Simulation summary

Calculations on SrV2O6 (strontium metavanadate) (C2/m, No. 12) with mTASK (remark: doubtful) yield an electron effective mass of 2.09 m_e.

Calculations on LaBS3 (C2/m) with r2SCAN+D3(BJ)-ATM+SOC yield an electron effective mass of 0.78 m_e.

Calculations on Sr2CaBN3 (P4/mmm, No. 123) with DFT (PBEsol) yield an electron effective mass of 0.29 m_e.

Calculations on Cu2CaGeS4 (I-42m, No. 121) with PBEsol+D3 yield an electron effective mass of 0.22 m_e.

Calculations on K2HfCl2I4 (C2/m, No. 12) with MVS (remark: doubtful) yield an electron effective mass of 1.27 m_e.

Calculations on BaVPO6 (P312) with r2SCAN meta-GGA yield an electron effective mass of 1.57 m_e.

Calculations on K2PdF3Br (Amm2) with r2SCAN meta-GGA (remark: doubtful) yield an electron effective mass of 1.26 m_e.

Calculations on Pb3S2Se (P-3m1, No. 164) with HSE06 hybrid DFT (remark: doubtful) yield an electron effective mass of 0.16 m_e.